Ca2RuSbO6 in C2/m, No. 12 by DFT (PBEsol) -> magnetization M 0.1 μB per atom
HfSn3S6Se2 in P3m1, No. 156 by rev-vdW-DF2 -> E_form -0.8 eV atom⁻¹
La2Co2PbGe3Si2 in Cm, No. 8 by MACE-MPA-0 (machine-learned potential) -> bulk modulus B 89 GPa
YHf2Al4 in I4/mmm, No. 139 by MACE-MPA-0 (machine-learned potential) -> polycrystalline shear modulus in the Voigt-Reuss-Hill approximation 43.92 GPa, Young's modulus (Voigt–Reuss–Hill average) 114.6 GPa, single-crystal elastic constant C11 173.6 GPa, single-crystal elastic constant C12 65.46 GPa, single-crystal elastic constant C13 58.78 GPa, single-crystal elastic constant C33 169.9 GPa
MnAl2 in P4/mmm, No. 123, at the lattice parameters of MnGa2 by DFT (r2SCAN) -> average nearest-neighbor distance ⟨dNN⟩ 2.526 angstrom, avg. NN distance at the Al site (6 neighbors) 2.558 angstrom
Zr2HfS2Se4 in P3m1, No. 156, +0.75% (0001) biaxial strain by r²SCAN+rVV10 -> cell volume per atom 25 Å^3/atom
XA-type Fe2CoSi by optPBE-vdW -> single-crystal elastic constant C12 181.4 GPa, single-crystal elastic constant C44 131.3 GPa, largest on-site spin moment 2.619 μ_B, Hill-averaged Poisson ratio 0.317, longitudinal acoustic velocity (polycrystalline average) 6.701 km/s, aggregate shear-wave velocity VS 3.466 km/s
rutile VO2, +1.5% shear, axes [001] and [100] by hybrid DFT (HSE06) -> magnetization M 0.3 μB per atom